DFT results

1. Pt_Mo–H_ad defect pair in a free-standing trigonal-prismatic (2H) MoS2 monolayer: rev-vdW-DF2 (remark: not checked against measurements) formation energy when neutral (from fcc Pt, H2 gas and bcc Mo) 4.41 eV
2. vanadium on W's site in free-standing monolayer WSe2 (2H) under 2% biaxial compression: rev-vdW-DF2 (remark: not checked against measurements) E_form (neutral) relative to body-centered cubic V and W -0.24 eV
3. substitutional NH2 on the S site in a freestanding 2H-WS2 monolayer: hybrid DFT (HSE06) (remark: a lower bound, as the guest's own compounds aren't counted; not checked against measurements) E_form (neutral), W-rich, N from N2(g) and H from H2(g) 0.39 eV, E_form (neutral), S-rich, N from N2(g) and H from H2(g) 1.76 eV